Computed values

Mn2Co3Ge (P-3m1), at 6 GPa by r2SCAN meta-GGA → net moment 1.50 μB per atom
CaMnAs2 (I4/mmm), at 1.5 GPa by GAM → net moment 0.00 μB per atom
Al3Co2Mn (I4/mmm, tetragonal) by revTPSS → net moment 0.27 μB per atom
BiRuPb2O6 (Fm-3m, cubic) by PBEsol+SOC → net moment 0.29 μB per atom
GaAl3Ru4V4Nb4 (P-43m, cubic) by optB88-vdW → net moment 0.71 μB per atom
Cr3Ge (Fm-3m, cubic), +1% biaxial strain in the (111) plane by DFT-LDA → net moment 0.00 μB per atom
CoIrV6 (I4/mmm, tetragonal) by DFT-LDA → net moment 0.00 μB per atom
CrN (I4/mmm, tetragonal) by GGA-PBEsol → net moment 0.00 μB per atom
Co (Pm-3n, cubic) by DFT-LDA → net moment 1.63 μB per atom [experimental value: Co (phase not stated): saturation moment per atom = 1.72 μB (at absolute zero)]
ErPt3 (Pm-3m) by rVV10+U+SOC → net moment 0.72 μB per atom
CoFe8Ni3 (P2/m), on the lattice of CoFe8Pt3 by GGA-PBEsol → net moment 2.08 μB per atom
GaMnPd2 (Fm-3m, cubic), at 5 GPa by GGA-PBEsol → net moment 1.02 μB per atom